{"compound": "native tungsten oxide, modeled as amorphous WO3 with 4.1 OH groups per nm², relative to amorphous SiO2 with 4.1 OH groups per nm²", "system": "initial uptake of (ethylcyclopentadienyl)(pyrrolyl)ruthenium with no inhibitor, partial pressure of the precursor: 10 Pa", "method": "transition-state theory on HSE06-D3(BJ)//r2SCAN+rVV10 (no better than guessing on published processes)", "remark": "r2SCAN+rVV10 missed its lab check on sticking probabilities; first steps on ideal surfaces, not a film's selectivity; one patch of a glass that a learned potential made; the limits are for a further step that takes 1 s or no time; the slab has a lower form; this approach missed its lab check on selectivity; uptake on SiO2 is rough", "lower limit of log10 of the uptake rate on oxidised W over that on SiO2 at 150 °C": 0.0, "lower limit of log10 of the uptake rate on oxidised W over that on SiO2 at 250 °C": 0.0, "upper limit of log10 of the uptake rate on oxidised W over that on SiO2 at 150 °C": 6.2, "upper limit of log10 of the uptake rate on oxidised W over that on SiO2 at 250 °C": 5.1}